| Compound | Space group | Method | Result | observed |
|---|---|---|---|---|
| rock-salt HfN | Fm-3m | DFT (r2SCAN) | DOS within ~0.2 eV of EF 0.289 states/eV per atom; Fermi-surface average of vF 11.37 10⁵ m/s | - |
| 2H-germanium | - | PET-MAD-S 1.6 (machine-learned potential) | bulk modulus B 60 GPa | Ge (diamond, Fd-3m): bulk modulus 75 GPa (single crystal, adiabatic) |